compound	space group	case	functional	remark	surface energy γ [J m⁻²]
copper beryllium gallium telluride (CuBe<sub>2</sub>GaTe<sub>4</sub>)	I-4	(102) face	DFT (r2SCAN)	-	0.41
BiHgO<sub>2</sub>Cl(100) slab	C2/m	-	r2SCAN+D4	perhaps lowered by a distortion	0.53
PdAlTe2	P2/m	(001) surface	r2SCAN+rVV10	-	0.18
Cs<sub>3</sub>SbS<sub>4</sub>(120) slab	Pnma	-	r2SCAN+rVV10	perhaps lowered by a distortion	0.29